Compound & Symmetry & Method & Remark & Volume [Å3/atom] \\
\hline
PbGe3Si14C2 & Pm & PET-MAD-S 1.6 (machine-learned potential) & - & 19 \\
Nb3VO8 & Pm & SevenNet-l3i5 (machine-learned potential) & - & 14 \\
SrGaBi & Pnma & r2SCAN+SOC & - & 32 \\
Mn2FeNi & I-4m2 & DFT (r2SCAN) & doubtful & 13 \\
ordered Ga0.8Al0.2Sb & I-4 & DFT (PBEsol) & - & 29 \\
Mg2HgZnS4 & I-42m & HSEsol & - & 22 \\
SrScAu2Zn2 & C2/m & SevenNet-l3i5 (machine-learned potential) & - & 22 \\
La4Al3GaO12 & P-1 & DFT (PBEsol) & - & 11 \\